First-principles data

Calculations on Mo substituting for Ca in CaGa4O7 (C2/c) (1 in 4) with r²SCAN yield a calculated maximum gap around the Fermi energy of 2.276 eV and a calculated energy separation between the highest filled and lowest empty states of 0.111 eV.
Calculations on double perovskite Ba2DyO6Sb with GGA-PBEsol yield a density of states within about 0.4 eV of the Fermi energy of 0.559 states/eV per atom, a spin polarization ratio near the Fermi energy of -100 % and a highest spin moment of any atom of 4.820 Bohr magnetons.
Calculations on the PPdSc (010) surface (Pnma) (slab thickness = 7.6 Å) with PET-MAD-S 1.6 (machine-learned potential) yield a surface formation energy of 1.83 J/m2.
Calculations on the GaSc3 (10-10) surface (P6_3/mmc) (slab thickness = 10.7 Å) with r2SCAN+SOC yield a density of states within about 0.2 eV of the Fermi energy of 1.434 states/eV per atom.
Calculations on the neutral Ge vacancy (V_Ge) (next to 3 Ge and 1 Si) in Ge5Si2Sn (Pmm2) (32-atom cell, chemical potentials of the pure elements) with DFT-LDA (remark: doubtful: it includes the strain energy of another functional's geometry) yield a formation enthalpy of 2.88 eV.
Calculations on a neutral As-on-Ga antisite (site 3 of 5) in Ga5AlP5As (P3m1) (48-atom cell) with r²SCAN yield an average outward movement of the atoms coordinating the defect site of 0.124 Å and a largest atomic shift in the host crystal of 0.153 Å.
Calculations on a film, in (100) orientation, of CaScSe2 (≈8-Å-thick layer, film plane {110} in the underlying cubic frame, outermost Ca exchanged for Ba) with r²SCAN yield a density of states within about 0.2 eV of the Fermi energy of 0.531 states/eV per atom.
With GGA-PBEsol, we obtain for BeS4Zn3 (P-43m) a static k value of 8.7.
With GAM, we obtain for Au substituting for Pd (site 2 of 2) in BaPd3Ge (Imma) (1 in 18) (remark: doubtful: it includes the strain energy of another functional's geometry) a substitution energy E_sub of 0.32 eV.
With HSE, we obtain for the As2Ir2Sr (100) surface (I4/mmm) (slab thickness = 6.1 Å) (remark: doubtful: it includes the strain energy of another functional's geometry) a surface formation energy of 1.12 J/m2.
With MACE-MPA-0 (machine-learned potential), we obtain for the VW3 (110) surface (Fm-3m) (slab thickness = 6.6 Å) a surface formation energy of 3.21 J/m2.
Calculations on ScSi2TaO8 (I-4m2) with GGA-PBEsol yield an electron band mass of 1.65 mₑ.
With HSE, we obtain for the Au2S4SnSr (100) surface (I222) (slab thickness = 12.9 Å) a calculated direct gap Eg,dir of 2.421 eV.
Calculations on ClH2O2Yb (P2_1/m) with HSE yield a density of states within about 0.4 eV of the Fermi energy of 0.388 states/eV per atom.
With r2SCAN+D3(BJ), we obtain for Pd-site Ga (Ga_Pd) in In7Pd3 (Im-3m) (site fraction 1/12) (remark: doubtful: it includes the strain energy of another functional's geometry) a substitution energy E_sub of 1.81 eV.
With GGA-PBEsol, we obtain for the (10-10) surface of Sc6Zr2Ag (P-62m) (21.8 Å film) a density of states within about 0.2 eV of the Fermi energy of 1.370 states/eV per atom.
Calculations on the Ge2La2NSc2 (100) surface (I4/mmm) (slab thickness = 6.5 Å) with GGA-PBEsol yield a density of states within about 0.2 eV of the Fermi energy of 0.998 states/eV per atom.
Calculations on As substituting for Te (next to 3 Sb) in GeBi2Sb2Te7 (P-3m1) (1 in 21) with rev-vdW-DF2 (remark: doubtful) yield a substitution energy E_sub of 0.67 eV.
Calculations on CPRu2Sc (Cmcm) with r²SCAN yield an E_form of -0.71 eV atom⁻¹.
Calculations on a two-dimensional crystal of Ge2I6Sr (C2/m) (1 ML) with r2SCAN+rVV10 yield an E_form of -1.03 eV atom⁻¹.
With GGA-PBEsol, we obtain for the (110) surface of Heusler HfNi2Al (Fm-3m) (8.5 Å film) a mean nearest-neighbour (NN) spacing of 2.519 Å, a z_max − z_min of the slab's atomic positions of 6.649 Å and a minimum nearest-neighbour distance of 2.493 Å.
With HSE, we obtain for Pt-site Al (Al_Pt) in CuPtZr4 (P4/mmm) (site fraction 1/4) a substitution energy E_sub of 1.76 eV.
With DFT-LDA, we obtain for the neutral Te vacancy (V_Te) (site 2 of 7) in HfSeTe7Zr3 (Pm) (24-atom cell, chemical potentials of the pure elements) (remark: doubtful: it includes the strain energy of another functional's geometry) a formation enthalpy of 3.14 eV.
With HISS, we obtain for the CuGaZr (100) surface (Pnma) (slab thickness = 12.9 Å) (remark: doubtful: it includes the strain energy of another functional's geometry) a surface formation energy of 2.22 J/m2.